Simulation summary

zinc-blende MgSe (F-43m), (110) surface, 8.4 Å film by DFT-PBE -> IP 6.2 eV
In2GaSb2As (0 1 0) (Cm), 4.5 Å thick film by DFT-PBEsol -> IP 4.9 eV
tungsten molybdenum sulfide WMoS4 (C2/m), freestanding sheet, 2 ML by DFT-PBE -> IP 5.4 eV
In2PSb (R3m), (11-20) surface, 8.9 Å film by DFT-PBE -> average distance from each atom to its closest neighbor 2.635 angstrom, film thickness measured between the outermost atomic centers 7.771 angstrom, minimum distance between any two atoms 2.551 angstrom
AlBP2 (P3m1) by DFT (r2SCAN) -> calculated largest E_g near the Fermi energy 0.796 eV, calculated E_LUMO − E_HOMO 0.796 eV
niccolite (nickel monoarsenide), (10-10) surface plane, 12.6 Å thick film by DFT (LDA) -> average DOS within approximately ±0.2 eV of the Fermi level 0.642 states/eV per atom
hafnium zirconium tin sulfide HfZrSnS6 (P3m1), Bi(Zr), sublattice concentration 1/4 by r2SCAN+rVV10 (remark: doubtful) -> net spin magnetisation per cell 0.007 μB, largest local spin magnetic moment μ_spin 0.001 μB
magnesium tin phosphide Mg2SnP2 (P-4m2) by DFT-PBE -> length of lattice vector a 3.770 angstrom, c 7.537 angstrom, theoretical density 3.554 g cm⁻³, average distance from each atom to its closest neighbor 2.698 angstrom, average distance between Sn and its 4 nearest neighbours 2.860 angstrom
alpha-zinc diphosphide (0 0 1), 18.4 Å thick film by DFT-PBEsol -> IP 5.0 eV
ReSTe (P63mc) by DFT (LDA) -> average DOS within approximately ±0.2 eV of the Fermi level 0.769 states/eV per atom
Li2ClF (P4/mmm) by DFT-PBEsol -> maximum phonon frequency at Γ (simulation cell) 501.0 cm-1
Nb6Fe7 (R-3m) by DFT-PBE -> total magnetic moment per atom 0.7 μB per atom
zinc indium aluminum oxide Zn3InAlO6 (R3m), Ga(Zn) (site 1 of 3), sublattice concentration 1/12 by DFT (r2SCAN) (remark: doubtful) -> substitution energy 0.1 eV
sodium lithium tantalum oxide NaLiTa2O6 (R3), K(Na), sublattice concentration 1/4 by DFT-PBE -> length of lattice vector a 5.456 angstrom, c 13.93 angstrom, average distance from the dopant site to its 6 nearest neighbors 2.633 angstrom, lattice volume change on a per-atom basis 2.416 %
L10 AgAu by PBE+D3(BJ) -> cell volume per atom 17 Å³/atom
In2Ga2P3As (Pmm2), Va(As)^{×}, 32 atoms per supercell by DFT-PBE (remark: doubtful: the moment doesn't fit the electron count, so bands are partly filled on this k-mesh) -> net spin magnetisation per cell 0.831 μB, largest local spin magnetic moment μ_spin 0.066 μB
ScZn2Te3H (P-6m2) by DFT-PBEsol -> average DOS within approximately ±0.2 eV of the Fermi level 0.150 states/eV per atom
PtNiSi2 (Pmc21), (010) surface, 17.6 Å film by DFT-PBE -> E_vac − E_F 4.7 eV
SnGe2Si5 (Amm2) by DFT (LDA) -> ΔE_mix vs. Amm2 Ge3Si5 and Amm2 Sn3Si5 11.96 meV per atom
trihafnium tetranitride (I-43d), Cu(i)^{×}, supercell of 28 atoms, under nitrogen-rich conditions by DFT (r2SCAN) -> ΔE_f 2.6 eV
cobalt nickel silicide CoNi2Si6 (Immm) by SevenNet-l3i5 (machine-learned potential) -> cell volume per atom 13 Å³/atom
Pb2CGe (10-10) (P63mc), 10.7 Å thick film by DFT-PBE -> γ_surf 0.3 J m-2
SrBi3, (111) film, about 12 Å thick, with Tl for the outermost Bi by PW91 (remark: doubtful) -> average DOS within approximately ±0.2 eV of the Fermi level 0.363 states/eV per atom
hafnium zirconium indium nitride Hf6ZrInN8 (I4/mmm) by DFT-PBEsol -> average DOS within approximately ±0.4 eV of the Fermi level 0.302 states/eV per atom
niobium(IV) carbide (P63/mmc) by DFT-PBEsol -> length of lattice vector a 3.122 angstrom, c 10.67 angstrom, theoretical density 7.734 g cm⁻³, average distance from each atom to its closest neighbor 2.213 angstrom, minimum distance between any two atoms 2.183 angstrom; vs lab value: NbC (cubic, Fm-3m): density 7.82 g/cm³ (theoretical (fully dense))
Ba2ZnO3 (C2/c), neutral Zn interstitial, 24-atom cell by DFT-PBEsol -> largest displacement of a host atom 0.496 angstrom
magnesium zinc oxide MgZnO2 (R3m) by PET-OMAD-S (machine-learned potential) -> cell volume per atom 12 Å³/atom
hafnium titanate (0 1 0) (Pc), 5.0 Å thick film by DFT-PBE -> IP 7.7 eV
Hf2ZrSe3Te3 (Cm), freestanding sheet, 2 ML by DFT (r2SCAN) -> E_vac − E_F 5.0 eV
HfTiVMoO8 (P2) by MACE-MPA-0 (machine-learned potential) -> maximum phonon frequency at Γ (simulation cell) 701.0 cm-1
GaAlPSb (P3m1) by PET-OMat-S (machine-learned potential) -> shear modulus (VRH average) 28.98 GPa, Hill Young's modulus E_H 74.42 GPa, C11 95.68 GPa, C12 40.05 GPa, C13 30.24 GPa, C33 126.1 GPa
intermetallic CoCuAl4 (I422) by DFT-PBEsol -> average DOS within approximately ±0.4 eV of the Fermi level 0.493 states/eV per atom